We ran LDA on r2SCAN+rVV10 geometries on (0001)-oriented wurtzite AlN between shorted (111)-oriented platinum electrodes (8 cation planes thick, fcc Pt strained to fit the film, single domain, with 1/3 F added for each outermost cation at its top interface, at the top electrode) (remark: the same calculation in r2SCAN+rVV10 missed its lab check; an electrode reconstructed; an interface reacted; includes any change in the interface's bonding) and found that its ΔφBn on switching P from pointing toward the electrode to pointing away from it is 0.19 eV.
We ran r2SCAN+rVV10 on the reaction HF(g) → HF(surface, split or whole) on (001) surface of anatase TiO2, initially clean, following adsorption of 5.5 HF nm⁻² (lateral cell area of 1.28 nm²) (remark: not checked against measurements; a rebuilt layer, which a real surface needn't reach; the starting surface has a lower form) and found that its ΔEr averaged over coverage from 0 to this value is -1.85 eV and its mean ΔE_rxn from 3.1 nm⁻² up to this coverage is -1.29 eV.
We ran HSE06 hybrid DFT on the H_i–Sc_Hf pair in ordered Hf0.5Zr0.5O2 [Pc, no. 7] (total magnetic moment 1 μB for q = -1 and 0 μB for q = -2) (remark: one charge is never the lowest (negative U); the host also self-traps holes; such energies were too low in their lab check) and found that its Eem for hole capture at q = -2 (vertical, if radiative) is 0.80 eV.
When an In atom (bonded to 5 O at 2.06 to 2.22 Å) in amorphous In-Ga-Zn oxide (In:Ga:Zn = 3:2:1) (defect-free, quenched sample 8) is calculated with r2SCAN meta-GGA (remark: such values missed their lab check, which had only other elements; a learned potential made the glass), the ¹¹⁵In quadrupolar coupling constant C_Q is -164 MHz and the quadrupolar asymmetry is 0.76.
We ran rev-vdW-DF2 on the reaction HCl* + O* → OH* + Cl* on Al/Cu-terminated θ-CuAl2(101) (remark: this method missed its lab check) and found that its ETS − EIS, with the reactants adsorbed separately as the initial state is 0.05 eV.
When the reaction SiH3Cl(g) → SiH2Cl* + H* (dissociative adsorption; SiH2Cl goes to the Sn atom and H to the Ge atom) at neighbouring atoms of two dimers in one row (bare Ge and bare Sn) on clean Ge(001)-2×1 (2.56 nm² cell) is calculated with HSE06-D3(BJ)//r2SCAN+rVV10 (remark: r2SCAN+rVV10 missed its lab check on barriers), the transition-state energy relative to the adsorbed state is 0.78 eV, the TS energy vs. separated reactants is 0.23 eV, the barrier for the reverse reaction is 1.25 eV and the overall activation energy, largest rise from any state to a later one is 0.78 eV.
When the gas-phase reaction Hf(NEt2)(OMe)3 → Hf(OMe)3 + NEt2 is calculated with a collision-limit estimate on ωB97M(2)//PBE0-D3(BJ) (remark: not checked against measurements), the upper limit of log10 k∞ (k∞ in s⁻¹) at 200 °C is -21.4, the upper limit of log10 k∞ (k∞ in s⁻¹) at 300 °C is -14.1 and the upper limit of log10 k∞ (k∞ in s⁻¹) at 400 °C is -9.0.
When gaseous Te(iPr)Cl (name: chloro(isopropyl)tellurium) is calculated with G0W0@ωB97X-D3(BJ)//ωB97X-D3(BJ) (remark: not checked against measurements), the binding energy of occupied level 8, counted from the highest, with levels of like energy grouped is 15.4 eV, the binding energy of occupied level 9, counted from the highest, with levels of like energy grouped is 16.1 eV, the binding energy of occupied level 10, counted from the highest, with levels of like energy grouped is 18.6 eV, the binding energy of occupied level 11, counted from the highest, with levels of like energy grouped is 20.3 eV, the binding energy of occupied level 12, counted from the highest, with levels of like energy grouped is 22.9 eV and the binding energy of occupied level 13, counted from the highest, with levels of like energy grouped is 25.0 eV.
We ran r2SCAN with HSE06 band edges on Ce_Ta in Ta3N5 [Cmcm, no. 63] (Wyckoff 4c, coordination shell 6 × N, avg. distance 2.08 Å, μ − μ(element) = -3.1 eV for Ce and -1.68 eV for Ta) (remark: not checked against measurements) and found that its defect formation energy of the +3 charge state for EF at the valence band edge is 0.25 eV, its defect formation energy of the +2 charge state for EF at the valence band edge is 0.99 eV, its defect formation energy of the -1 charge state for EF at the valence band edge is 3.37 eV and its defect formation energy at mid-gap is 2.23 eV.
We ran ωB97M(2) with measured sublimation enthalpies and rev-vdW-DF2's formation energy of the solid on the reaction Ti(CH3)2Cp2(g) + 2 SiH4(g) → TiSi2(s) + 4 C2H2(g) + 4 CH4(g) (remark: the same calculation in ωB97M-V missed its lab check) and found that its ΔH_rxn(298 K) is 3.83 eV.
When Ti/V(110) (single adatom) is calculated with transition-state theory on r2SCAN+rVV10 with PBEsol's prefactor (remark: this method missed its lab check on barriers; the slab's magnetism may be an artefact; only a scale, as the barrier is under 3 kT), the hopping rate per path in the easiest direction at 25 °C is 2.6e+11 s⁻¹, the hopping rate per path in the easiest direction at 100 °C is 4.5e+11 s⁻¹, the hopping rate per path in the easiest direction at 250 °C is 8.2e+11 s⁻¹ and the hopping rate per path in the easiest direction at 400 °C is 1.2e+12 s⁻¹.
When randomly distributed Si_Al substitutional defects in AlNi [Pm-3m, no. 221] (12% of Al sites, equivalent to 6.1 per 100 total lattice sites) is calculated with DFT (PBEsol), the mass density is 6.15 g cm⁻³ and the ΔV/V0 vs. the defect-free crystal with equal site count (uncertainty ≥ 0.5 percentage points) is -0.8 %.